Simulation summary

Within r2SCAN, Ca₅Ni₉P₇ in P-6 is found to have an interband ε2 (0.5 eV) of 39, an interband ε2 (0.75 eV) of 25, an interband ε2 (1 eV) of 29, an interband ε2 (1.25 eV) of 26, an interband ε2 (1.5 eV) of 19 and an interband ε2 (2 eV) of 13.
TiNb₂Mo₆ in P-1 was studied in r2SCAN, where its elastic constant (C11) equals 290 GPa, its elastic constant (C12) equals 188 GPa, its elastic constant (C13) equals 191 GPa, its elastic constant (C22) equals 351 GPa, its elastic constant (C23) equals 161 GPa and its elastic constant (C33) equals 346 GPa.
Within r2SCAN, TiVAg in I4/mmm is found to have a mean Bader basin volume (Ti) of 12.7 Å³, a mean Bader basin volume (V) of 14.7 Å³ and a mean Bader basin volume (Ag) of 22.8 Å³.
Within r2SCAN, HfTi₄Ni in P4/mmm is found to have a unscreened plasma energy of free electrons of 3.72 eV, a least unscreened plasma energy over polarisations of 3.19 eV, a lowest plasmon of 9.38 eV, a plasmonic quality −ε1/ε2 at 633 nm of 0.41, a sunlight absorbed by an opaque piece of 38 % and a daylight through a 10 nm film of 28 %.
YSc₃O₆ in P2₁/m was studied in r2SCAN, where its elastic constant (C46) equals -9.9 GPa.
Within r2SCAN+SOC, barium gallate (BaGa₂O₄) in P6₃ is found to have a valence spin splitting of 0.00 meV and a conduction spin splitting of 0.00 meV.
Within r2SCAN, Mg2NiRuGe2 in Ibam is found to have a bulk modulus of 101 GPa.
NbAgIn₂ in P4/mmm was studied in r2SCAN, where its computed band gap equals 0.00 eV.
Within r2SCAN, La₃Au₃Zn in C2/m is found to have a states at the Fermi level of 0.82 per eV per atom.
Within r2SCAN, La₂NiSn in Pnma is found to have a unscreened plasma energy of free electrons of 1.42 eV, a least unscreened plasma energy over polarisations of 1.26 eV, a lowest plasmon of 12.32 eV, a sunlight absorbed by an opaque piece of 48 %, a daylight through a 10 nm film of 28 % and a width of hyperbolic range of 0.00 eV.
Within r2SCAN, BiPd₂O₄ in P-1 is found to have a nearest neighbours (Pd–O) of 1.97 Å and a nearest neighbours (Bi–O) of 2.25 Å.
Within r2SCAN, YAgO in P4/nmm is found to have a reflectance (450 nm) of 42 %, a reflectance (550 nm) of 54 %, a reflectance (633 nm) of 59 % and a reflectance (650 nm) of 60 %.